Crystal, Symmetry, Case, Method, Remark, Result
PbHCl, P63/mmc, -, RPBE, doubtful, average DOS within approximately ±0.2 eV of the Fermi level 0.077 states/eV per atom
Hf4C3N, R-3m, -, PBE, -, average DOS within approximately ±0.2 eV of the Fermi level 0.148 states/eV per atom
Nb3V3Sn2, R32, "+1.6% biaxial strain in the (0001) plane, other dimensions held", WC, -, average DOS within approximately ±0.2 eV of the Fermi level 1.338 states/eV per atom; E(ε) − E(0) 9.464 meV/atom; ⟨σ∥⟩ (tension positive) 5.568 GPa
LaGaGe, P-6m2, -, PBE, doubtful, average DOS within approximately ±0.2 eV of the Fermi level 0.272 states/eV per atom
BiNiO3, R3c, +0.8% biaxial strain in the (0001) plane, revPBE, -, average DOS within approximately ±0.2 eV of the Fermi level 0.544 states/eV per atom; E(ε) − E(0) 1.302 meV/atom; ⟨σ∥⟩ (tension positive) 2.137 GPa
NbTa, Pm-3m, -, PBE, -, average DOS within approximately ±0.2 eV of the Fermi level 1.461 states/eV per atom; mean Fermi velocity ⟨vF⟩ 5.513 10⁵ m/s; VRH shear modulus G 49.52 GPa; modulus of elasticity (Hill average) 136.6 GPa; single-crystal elastic constant C11 264.6 GPa; single-crystal elastic constant C12 150.0 GPa
GaAlNAs, Pmm2, on the lattice of GaAlNSb, PBEsol, -, average DOS within approximately ±0.2 eV of the Fermi level 0.273 states/eV per atom; mean Fermi velocity ⟨vF⟩ 7.416 10⁵ m/s
ZnSiN2, P-6m2, at 1.5 GPa, LDA, -, average DOS within approximately ±0.2 eV of the Fermi level 0.263 states/eV per atom; mean Fermi velocity ⟨vF⟩ 5.499 10⁵ m/s
PtNi2, P21/m, no spin, LDA, -, average DOS within approximately ±0.2 eV of the Fermi level 2.385 states/eV per atom; relative energy E_rel (FM-initialized state taken as zero) 32.89 meV per Ni atom
Ge2SiC, Cm, +1.5% uniaxial strain along [001], vdW-DF-cx, -, average DOS within approximately ±0.2 eV of the Fermi level 0.069 states/eV per atom
4H-metallic silver, P63/mmc, "biaxially strained by +2.4% in the (0001) plane, cell otherwise fixed", r²SCAN, -, average DOS within approximately ±0.2 eV of the Fermi level 0.265 states/eV per atom; mean Fermi velocity ⟨vF⟩ 14.12 10⁵ m/s
WTiO4, Cmmm, -, PBEsol, -, average DOS within approximately ±0.2 eV of the Fermi level 0.587 states/eV per atom